DFT results

gas-phase dissociation BMe2(SiCl3)⁻ → BMe2 + SiCl3⁻ | ωB97M-V//ωB97X-D3(BJ) (remark: not checked against measurements) | dissociation energy D_0 1.87 eV
PdSn4 (space group Ccce), at the r2SCAN equilibrium geometry, lattice constants ordered c < a < b | r²SCAN+SOC | ballistic conductance per unit area across the (001) plane 0.369 ×10¹⁵ S/m² | ballistic conductance per unit area across the (100) plane 0.369 ×10¹⁵ S/m² | ballistic conductance per unit area across the (010) plane 0.329 ×10¹⁵ S/m² | ballistic conductance per unit area across the (110) plane 0.371 ×10¹⁵ S/m² | ballistic conductance per unit area across the (101) plane 0.365 ×10¹⁵ S/m² | ballistic conductance per unit area across the (011) plane 0.376 ×10¹⁵ S/m²
N2O on clean Ru(0001), not dissociated, surface concentration 0.99E14 cm-2 | r²SCAN+rVV10 (remark: this method missed its lab check; at best metastable, as a reacted form is lower in r2SCAN+rVV10) | E_ads (negative for stable adsorption) -1.41 eV
4H-SiC(000-1) surface with each topmost C atom terminated by one H, band of the bend of CH bonded to three Si (mixed with the antisymmetric Si-C stretch of CH bonded to three Si; 11 modes per cell), cell area 1.0 nm² | r²SCAN+rVV10 | harmonic freq. (intensity-weighted avg.) 881 cm-1 | harmonic band position after H → D exchange 731 cm-1
AlP (space group F-43m), boron replacing aluminum at the intrinsic stacking fault on the (111) plane, q = 0, with respect to the same defect in the bulk | HSE06 on r²SCAN geometries (VASP) (remark: not checked against measurements) | E_site at d = 0.4 Å from the fault center (cation-face side, hexagonal layer) 0.026 eV | E_site (hexagonal stacking, 2.8 Å from the fault midplane toward the anion face) 0.048 eV | segregation energy in a cubic-stacked layer 3.6 Å from the fault centre towards the cation face -0.014 eV
gaseous Ge(SMe)4, name: tetrakis(methanethiolato)germane | ωB97M-V//ωB97X-D3(BJ) | weight of S-centered 3p orbitals in the vertical-ionization hole orbital 93 % | weight of H-centered 1s orbitals in the vertical-ionization hole orbital 5 % | rms radius of the hole orbital for vertical ionization 1.8 Å
β-Si3N4(0001) with 6.0 surface NH2 and 6.0 surface NH species per square nanometre, reaction N-H* + SiPh(OMe)3 → N-SiPh(OMe)2* + MeOH (first ligand exchange), 1.50 nm² surface cell | r²SCAN+rVV10 | q_B(reacting N, TS) -1.88 e | q_B(reacting H, TS) 0.54 e | q_B(reacting Si, TS) 3.18 e | q_B(reacting O, TS) -1.24 e
(-111)-oriented monoclinic ZrO2 after surface hydroxylation (4.5 × 10¹⁴ OH/cm² in bridging sites), surface Zr atom (bonded to 6 O, and to Cl of the adsorbate; 1.5 Å below the adsorbate-free surface's top heavy atom) beside intact adsorbed MoO2Cl2, adsorbate coverage of 0.75 per nm² | r²SCAN ΔSCF on r²SCAN+rVV10 geometries (remark: its lab check passed, but had no case like this; a bond of the surface opens; less sure for a transition metal in a compound) | ΔBE(Zr 3d5/2) vs. the substrate peak 0.12 eV | Zr 3d5/2 CLS in the initial-state approximation, relative to the substrate peak 0.07 eV | Zr 3d5/2 core-level shift from the substrate line (final-state part only) 0.05 eV